Computed values

* triclinic yttrium copper selenide (Y3CuSe6) in #2, +3% [001] uniaxial strain: HISS strain energy 4.763 meV/atom, σ_uniaxial (tensile > 0) 1.991 GPa
* tetragonal HfAgBaNaS4 in #112: HSE06 hybrid DFT threshold energy for strong absorption (10 per micrometer) 3.835 eV, spectral reflectance at 589 nm 15.28 %, n(589 nm) 2.284, optical extinction coefficient at a wavelength of 589 nm 0.000, n(193 nm) 2.106, optical extinction coefficient at a wavelength of 193 nm 1.466